* Y3TiGa12 in P4/mmm: DFT (r2SCAN) interband part of Im ε(ω) at a photon energy of 3 eV 16, interband part of Im ε(ω) at a photon energy of 5 eV 7.5
* La6Bi3SbAs2 in C2/m: hybrid DFT (HSE06) computed VBM–CBM gap 0.00 eV